Calculated properties

r2SCAN meta-GGA gives Co3NiPd (11-20) in R3m (6.4 Å thin film) a vacuum work function of 4.49 eV. MS-PBEl gives AuBiCuIn (11-20) in P3m1 (8.7 Å thin film) a vacuum work function of 4.29 eV. HSE06 hybrid DFT gives Ni5Rh4 (100) in I4/mmm (3.9 Å thin film) a vacuum work function of 4.12 eV. WC predicts that BiCoLa3 (100) in I4/mcm (3.7 Å thin film) has a vacuum work function of 1.76 eV.